Calculated properties

At the HSE06 level, technetium incorporated on the hafnium sublattice in monoclinic HfO₂ (P2₁/c, no. 14) (charge -1, spin 1, about C1 symmetry, nucleus: Hf with 7 O at 2.04 to 2.24 Å, 3.33 Å from the atom with the most spin) (remark: hardly checked against measurements for such a metal; the isotropic part lacks core polarization) shows a ¹⁷⁷Hf HFC principal value Aii (lowest in magnitude) of 5.27 MHz, a principal component of A(¹⁷⁷Hf) with the second-largest magnitude of 5.53 MHz and a largest-magnitude principal value of the ¹⁷⁷Hf hyperfine tensor of 6.34 MHz.